First-principles data

With PBE, we obtain for BiSbSe2Te (R3m) a hole effective mass (harmonic mean over directions) of 0.124 m₀.

With PBE+D4, we obtain for ZnMgO2 (P4/mmm) a calculated band gap of 1.6 eV. Experimentally, Mg0.5Zn0.5O (alloy) has a band gap of 4.5 eV (film, metastable solid solution).

With PBE, we obtain for a Pb2SSe(110) slab (P4/mmm) (t_film = 9.0 Å) an electron affinity χ of 3.5 eV.

Calculations on a 2D sheet of Bi3SbSeTe5 (Pm) (number of layers: 1) with r²SCAN+D4 (remark: doubtful) yield an IP of 5.5 eV.

Calculations on ZrTi2N3 (P-3m1) with PET-MAD-S 1.6 (machine-learned potential) yield a volume per atom of 10 Å³ per atom.

With revPBE, we obtain for a SiHfO4(100) slab (P4/nbm) (t_film = 5.0 Å) (remark: doubtful: it includes the strain energy of another functional's geometry) a specific surface energy of 0.4 J/m2.

Calculations on AlInN2 (I-42d) with PBE0@PBE yield a calculated smallest direct gap of 3.129 eV. As measured, Al0.5In0.5N (alloy, wurtzite, P63mc) has an optical gap of 2.56 eV (film, sputtered on sapphire, degenerate n-type 10^20-10^21 cm-3, Burstein-Moss shifted).

Calculations on the (010) surface of Si2C (C2221) (11.0 Å film) with r2SCAN (remark: doubtful: it includes the strain energy of another functional's geometry) yield a specific surface energy of 1.5 J/m2.

Calculations on a sheet of SnPtS4 (C2/m) (2 layers) with rev-vdW-DF2 yield a CBM effective mass of 0.52 m₀.

With BLYP, we obtain for the neutral Ti vacancy (next to 10 Al and 2 Ti) in Al5NbTi2 (Pmm2) (32-atom cell, μ_i = μ_i(pure element)) (remark: doubtful: it includes the strain energy of another functional's geometry) a formation enthalpy of 1.2 eV.

With r2SCAN, we obtain for the (100) surface of WMo3C4 (Imm2) (5.8 Å film) a near-Fermi-level density of states (DOS, window half-width ≈ 0.2 eV) of 0.512 states/eV per atom.

With PBE, we obtain for Sb4Se3Te3 (C2/m) a VRH shear modulus G of 11.55 GPa, a VRH Young's modulus of 28.09 GPa, a ν_VRH of 0.216, a longitudinal acoustic velocity (polycrystalline average) of 2.355 km/s, a transverse acoustic velocity v_T in polycrystalline form of 1.418 km/s and a Debye temperature derived from elastic moduli of 147.1 K.

Calculations on an AlIn2P3(010) slab (Imm2) (t_film = 6.1 Å) with PBE+D3(BJ) (remark: doubtful: it includes the strain energy of another functional's geometry) yield a specific surface energy of 0.9 J/m2.

With RPBE+D3, we obtain for the (001) surface of CuAl4 (Immm) (7.0 Å film) a near-Fermi-level density of states (DOS, window half-width ≈ 0.2 eV) of 0.429 states/eV per atom.

With WC, we obtain for a WGeSi(100) slab (I4mm) (t_film = 8.2 Å) (remark: doubtful: it includes the strain energy of another functional's geometry) a specific surface energy of 2.5 J/m2.

With LDA, we obtain for zirconium(IV) sulfide (P6_3/mmc) (remark: doubtful) a near-Fermi-level density of states (DOS, window half-width ≈ 0.2 eV) of 0.224 states/eV per atom.

With PBE+D3(BJ), we obtain for TiHf3S8 (P2/m) a ΔH_f of -1.6 eV atom⁻¹.

Calculations on Na4BrCl3 (Pm-3m) with PBEsol+D3(BJ) yield a volume per atom of 22 Å³ per atom.

Calculations on N-site C in In2NAs (R3m) (-2% biaxial strain in the (0001) plane (indexed on the ordered cell), 1 in 7) with PBE yield a ΔE_sub of 1.2 eV.

Calculations on a zinc-blende aluminum arsenide(110) slab (t_film = 4.1 Å) with HSE06 yield an IP of 6.1 eV. As measured, AlAs (F-43m) has an ionisation energy of 6 eV.

Calculations on a 2D sheet of 2H beta-gallium(II) selenide (number of layers: 1) with r²SCAN+D4 yield a CBM effective mass of 0.17 m₀.

Calculations on Hg2PbSnS4 (Cmmm) with AM05 (remark: doubtful: it includes the strain energy of another functional's geometry) yield a ΔH_mix relative to Pb3SnS4 (Cmmm) and Hg3SnS4 (Cmmm) of 22.85 meV per atom.

With r²SCAN+D3(BJ), we obtain for a Cd3MgO4(010) slab (Amm2) (t_film = 13.0 Å) (remark: doubtful: it includes the strain energy of another functional's geometry) a specific surface energy of 1.0 J/m2.

Calculations on HfGeTiSiO8 (I-4m2) with PBEsol yield a theoretical density of 5.772 g/cm³, an average nearest-neighbor distance of 1.781 Å, a cell parameter a of 6.511 Å, a lattice parameter c of 6.176 Å, a mean Si–neighbor distance (4 nearest neighbors) of 1.663 Å and a mean Ti–neighbor distance (4 nearest neighbors) of 1.788 Å.

With RPBE, we obtain for Mg2GeZnO4 (P2/m) (remark: doubtful: it includes the strain energy of another functional's geometry) a ΔH_mix relative to Mg3ZnO4 (Cmmm) and Ge3ZnO4 (Cmmm) of 54.33 meV per atom.

Calculations on the (110) surface of FeNi2Zn (Pmmm) (8.1 Å film) with PBEsol yield a net magnetization of 0.9 Bohr magnetons per atom.

Calculations on a neutral Th vacancy (6-fold site) in Th3Al2 (P4/mbm) (30-atom cell, Th-rich) with r2SCAN yield a formation enthalpy of 2.8 eV.

Calculations on a Ga3In2PAs4(11-20) slab (R3m) (t_film = 8.2 Å) with PBEsol yield an IP of 5.0 eV.

With PBEsol, we obtain for an Al6Cu2NiCo(11-20) slab (P3m1) (t_film = 8.1 Å) (remark: doubtful) a near-Fermi-level density of states (DOS, window half-width ≈ 0.2 eV) of 0.414 states/eV per atom.

Calculations on neutral interstitial H in Al4Ga4P5As3 (Cm) (32-atom cell, μ_i = μ_i(pure element)) with TPSS (remark: doubtful: it includes the strain energy of another functional's geometry) yield a formation enthalpy of 2.0 eV.

Calculations on the (11-20) surface of Al2PAs (P3m1) (3.9 Å film) with PBEsol yield an electron affinity χ of 3.8 eV.

With MEAM (force field), we obtain for CuNi (Pm-3m) a volume per atom of 11 Å³ per atom.